First-principles data

tetragonal intermetallic Zr$_{2}$TiGa$_{2}$(100) surface (space group P4/mbm), 3.5 Å film / PBEsol / surface energy 2.26 J/m²
tetragonal strontium copper manganese germanide SrCuMnGe$_{2}$(100) surface (space group I$\bar{4}$m2), 8.4 Å film / r2SCAN (remark: doubtful: it includes the strain energy of another functional's geometry) / surface energy 1.20 J/m²
Pd8CuSi2 (space group Immm), (001) surface, 11.4 Å film / PET-MAD-S 1.6 (machine-learned potential) / surface energy 1.48 J/m²
monoclinic intermetallic ScNiAl$_{4}$(110) surface (space group P2$_{1}$/m), 7.6 Å film / HSE06 (remark: doubtful: it includes the strain energy of another functional's geometry) / surface energy 1.75 J/m²
orthorhombic lanthanum tin oxide La$_{2}$SnO$_{5}$(100) surface (space group Pbam), 9.8 Å film / r2SCAN / surface energy 0.85 J/m²
2H-copper aluminum dioxide(10$\bar{1}$0) surface, 9.9 Å film / PBEsol+U (remark: doubtful: it includes the strain energy of another functional's geometry) / surface energy 1.29 J/m²
Zr3Co2Cu3 (space group P-62m), (10-10) surface, 5.7 Å film / HSE06 (remark: doubtful: it includes the strain energy of another functional's geometry) / surface energy 2.20 J/m²
MoCo3Ni4 (space group I4/mmm), (100) surface, 8.7 Å film / r2SCAN / surface energy 2.60 J/m²